{"compound": "trigonal Ge7C", "space_group": "P3m1, #156", "system": "neutral Vac_Ge center (site 3 of 7), 32-atom supercell", "method": "PBEsol", "DOS within ~0.4 eV of EF [states/eV per atom]": 0.243}
{"compound": "D022 VAl3", "space_group": "I4/mmm", "system": "Ta substituting for V, 20% Ta", "method": "r2SCAN", "DOS within ~0.4 eV of EF [states/eV per atom]": 0.192}
{"compound": "monoclinic TaWS4", "space_group": "Cm, #8", "method": "PBE+D3(BJ)", "DOS within ~0.4 eV of EF [states/eV per atom]": 0.322}
{"compound": "monoclinic Mn3FeCo4P4", "space_group": "Pm, #6", "method": "PBEsol", "DOS within ~0.4 eV of EF [states/eV per atom]": 0.601, "spin polarization ratio near the Fermi energy [%]": -29.31, "maximum spin magnetic moment on a single atom [μB]": 2.558, "enthalpy of mixing ΔH_mix from the Pnma end members MnCoP and FeCoP [meV atom⁻¹]": 3.014}